First-principles data

compound; space group; system; theory; remark; result
diamond (C); -; N at a substitutional site neighboring Si at a substitutional site, charge +1, atom: N with 3 C at 1.54 Å and 1 Si at 1.72 Å, part of the defect; HSE06 ΔSCF on r2SCAN geometries; such values missed their lab check; ΔEB(N 1s) relative to N_C (q = +1) -0.83 eV
InGaZnO₄ in the amorphous state; -; "O atom (bonded to 1 In and 2 Ga; to 2 In and 2 Ga without the defect; 2.82 Å from the defect) at an O vacancy holding one H (charge -1; as H on metal; the missing O was bonded to 3 In and 1 Zn; nearest metals Zn at 1.6 Å, In at 2.0 Å, In at 2.3 Å, In at 2.5 Å and Ga at 3.6 Å)"; HSE06 on r2SCAN geometries; "such values missed their lab check; a learned potential made the glass; metals trap two of the electrons, and in HSE06 such forms are almost never as stable as charge +1"; ¹⁷O quadrupolar coupling constant C_Q -3.57 MHz
CH2CCC adsorbed on Ni/Si-terminated NiSi(111) precovered with 13.0 Si per nm²; -; 1.16 nm² cell; optB88-vdW//rev-vdW-DF2; "the same calculation in rev-vdW-DF2 missed its lab check on clean surfaces; the surface itself rearranges"; "formation energy referenced to gas-phase CH₄ and H₂ 6.02 eV; change in adsorbate binding energy from the clean surface (positive = weakened, negative = strengthened) 1.03 eV"
zinc-blende ZnS; F4̄3m; interstitial H atom neighboring an interstitial H atom, lowest-energy configuration for each charge state; DD-r2SCAN; not checked against measurements; "Ω_rel at q = 0 6.7 Å³; minimum dE_f/dε over defect orientations for biaxial tensile strain in the (001) plane, charge state 0 -35 meV/%; biaxial strain coefficient of the defect formation energy ((001) plane, tensile positive), highest value over all orientations, charge state 0 -23 meV/%; strain derivative of the defect formation energy for uniaxial stress along [110] (tensile strain positive), charge state 0, minimum over defect orientations -18 meV/%; dE_f/dε for uniaxial stress ∥ [110] (ε > 0 in tension, q = 0, max. over orientations) -12 meV/%"
fluorite CaF₂; -; interstitial W atom; DFT-HSE06; "a lower state may be missing; this method missed its lab check on levels"; luminescence band width at room temperature for capture of a hole by the defect with charge +2 0.70 eV
beta-Si₃N₄; P6₃/m; interstitial Zn atom, in the q = +2 charge state; HSE06 (partly with r2SCAN force constants) + T-matrix; "not checked against measurements; the defect's scattering is probably a little low; a weak resonance can come from the cell's size; this method makes the pure crystal's conductivity far too high; rough, as an atom is too loosely held to be harmonic"; phonon-scattering resonance frequency f_res 1.1 THz
N₂ interstitial in amorphous Ga-Zn oxide with a cation ratio of Ga:Zn = 1:5; -; void-adjacent site where it sits as molecular N₂ in charge state 0, one N bonded to Zn at 2.43 Å and the other to no metal, EF at the CBM, relative to N₂ gas; DFT-r2SCAN; "a learned potential made the glass; not checked against measurements; without dispersion; one site in one model"; E_form, charge state 0 1.06 eV
the gas-phase dissociative electron attachment e⁻ + SiH3(NCO) → SiH2(NCO) + H⁻; -; -; ωB97M-V//ωB97X-D3(BJ); not checked against measurements; thermochemical reaction threshold ΔE(0 K) 3.17 eV
4H-SiC; P6₃mc; silicon divacancy, both on k sites of Si, spin moment 2 μB in charge state 0 and 3 μB in charge state -1; DD-r2SCAN; "the same atoms are lower as another defect; the spin is unsure; may be a broken-symmetry spin state; such barriers missed their lab check, and real ones can be far lower"; hole capture barrier from Marcus theory (initial charge state -1) 1.22 eV
transformation of SiF₃(CH₃) plus H₂O into CH₄ plus SiF₃(OH) under aqueous conditions; -; 1 M undissociated species in pure water, implicit solvent only; r2SCAN-D4/SMD//B3LYP-D4; checked against only a few measurements; Gibbs free energy change for the reaction at 25 °C -86.6 kJ mol⁻¹
the gas-phase ion-pair formation e⁻ + C2F5Br → CF3CFBr⁺ + F⁻ + e⁻; -; parent molecule: bromopentafluoroethane; CCSD(T)//ωB97X-D3(BJ); not checked against measurements; thermochemical reaction threshold ΔE(0 K) 10.42 eV
amorphous mixed oxide of indium, gallium and zinc in the atomic proportions 3:2:1; -; "O atom (neighbours In at 2.13 Å (which has 5 O), Zn at 2.15 Å (4 O), In at 2.17 Å (5 O), In at 2.18 Å (5 O); 2.94 Å from the defect) at an O vacancy holding one H (charge -1; as H on metal; the missing O was bonded to 3 In and 1 Ga; nearest metals Ga at 2.0 Å, In at 2.3 Å, In at 2.3 Å, In at 2.8 Å and Zn at 3.5 Å)"; LAK ΔSCF on r2SCAN geometries; "not checked against measurements; a learned potential made the glass; it may ionize in a larger cell; metals trap two of the electrons, and in HSE06 such forms are almost never as stable as charge +1; includes a lasting rearrangement of the glass; without the cell's charged background, about 0.2 eV higher per unit of positive charge"; oxygen 1s core-level binding energy minus its mean value in the film without defects 0.15 eV
c-CCHCH(O)CHCHCH/Ir(111); -; -; rev-vdW-DF2; -; "d(O_ads–Ir_surf), shortest 2.02 Å; d(C_ads–Ir_surf), shortest 2.08 Å; adsorbate O–C bond length 1.42 Å; maximum C–C bond distance in the adsorbate 1.55 Å"
gas-phase reaction GeH3(OEt) → GeH2 + EtOH; -; -; ωB97M(2)//PBE0-D3(BJ); not checked against measurements; HTS − H_reactants at 298 K, single step 237.1 kJ mol⁻¹
layer of adsorbed C5H5 on a Rh(111) slab; -; 1.01 nm² surface supercell; rev-vdW-DF2; not checked against measurements; "mean energy of formation per adsorbate from CH₄(g) and H₂(g) at 1.0 per nm² 3.60 eV; mean energy of formation per adsorbate from CH₄(g) and H₂(g) at 2.0 per nm² 3.71 eV; mean energy of formation per adsorbate from CH₄(g) and H₂(g) at 3.0 per nm² 3.87 eV; mean energy of formation per adsorbate from CH₄(g) and H₂(g) at 4.0 per nm² 4.30 eV"
FeSi-type RuSi; P2₁3; interstitial C atom; DD-RSH-CAM; "a lower state may be missing; a further charge may be stable; a charge may not be stable; this method missed its lab check"; "most positive stable charge 2 e; lowest charge state that is stable 0.00 e"
H₃PO₄-assisted hydrolysis of the B–N bond in the SiBN cluster model B(OH)₂-NHSiH₃ in aqueous solution; -; explicit solvation by 3 further H2O, 1 mol dm⁻³ etchant, by an associative mechanism; LC-ωPBE-D3(BJ)/SMD//B3LYP-D4; this method missed its lab check; "complexation free energy at 25 °C (reactant complex minus separated reactants) 22.1 kJ mol⁻¹; free energy of the B–O bond-forming transition state TS1 relative to the isolated reactants at 25 °C 61.3 kJ mol⁻¹; ΔG for forming the first intermediate, an adduct, from the separate reactants at 25 °C 19.5 kJ mol⁻¹; ΔG of the second intermediate vs. separated reactants (adduct, 25 °C) 9.8 kJ mol⁻¹; Gibbs free energy of TS3 (B-N bond cleavage) relative to the separated reactants at 25 °C 28.5 kJ mol⁻¹; G(product complex) − G(separated reactants) at 25 °C -22.3 kJ mol⁻¹"
hydroxylated wz-ZnO(0001) (5.6 μ-OH nm⁻²); -; "F atom (bonded to Zn of the surface; accepting 2 H bonds from O) of reacted HF (split into F (on Zn) and H (on O)), adsorbed at an areal density of 0.92/nm²"; r2SCAN+rVV10; "the slab has an unscreened polarization field; other products may be lower"; "d(F–Zn_surf) 1.93 Å; closest H···acceptor contact distance in hydrogen bonds received from O–H groups 1.57 Å; z − z(top heavy atom of the adsorbate-free surface) 0.6 Å"
polar orthorhombic (Pca21) Hf₀.₅Zr₀.₅O₂ with Ce on 6.25% of the cation sites; -; Hf₁₅Zr₁₅Ce₂O₆₄ SQS (one configuration), (111) film strained biaxially by 0%, collective polarization reversal, o-t-o path; r2SCAN+rVV10; -; "average volume per cation in the transition-state structure 33.93 Å³; calculated energy band gap (at the transition state) 2.6 eV"
amorphous ternary oxide containing indium and gallium in a mole ratio of 2 to 1; -; O atom (bonded to 3 In at 2.09 to 2.14 Å), pristine, quenched model 2; HSE06 on r2SCAN geometries; "such values missed their lab check; a learned potential made the glass"; ¹⁷O quadrupolar coupling constant C_Q -3.24 MHz
bare (101̄0) face of AlN; -; "Al atom (in CH3AlCl; bonded to C and Cl, and to 2 N and Al of the surface) of reacted AlMe2Cl (split into CH3AlCl (on Al and N) and CH3 (on Al)), adsorbed at an areal density of 1.08/nm²"; PBEsol ΔSCF on r2SCAN+rVV10 geometries; "its lab check passed, but had no case like this; other products may be lower"; Al 2p3/2 BE shift from the substrate signal 1.27 eV
adsorbate-free Co(0001) surface; -; ordered monolayer of the carboxylic acid C9H18O2 (R-COOH → RCOO* + ½ H2, R = octyl), packing density 4.76 molecules/nm², 1 per supercell; rev-vdW-DF2; "not checked against measurements; uncertain by about 0.2 μB"; change in slab spin moment due to the molecular overlayer (ferromagnetic state) -0.1 μB per molecule
reaction W(CO)₆* + O* → W(CO)₅* + CO₂* on the W(110) surface; -; -; harmonic transition-state theory on optB88-vdW//rev-vdW-DF2; "the same calculation in rev-vdW-DF2 missed its lab check on barriers; DFT didn't follow the whole path"; log10 of the backward rate constant in site⁻¹ s⁻¹ at 300 °C and unit coverages -18.1
Si(111), with one H on each top Si atom; -; etch step (*Si)SiH2F → *SiH + SiHF(g) (SiHF leaving), 1.15 nm² cell; ωB97M-V//r2SCAN+rVV10 with a CCSD(T) cluster correction; "r2SCAN+rVV10 missed its lab check on barriers; the products lie above the transition state; the saddle covers only part of the step; the saddle may be that of another motion"; "energy barrier 2.01 eV; overall barrier including desorption (largest rise from any state to a later one) 2.32 eV"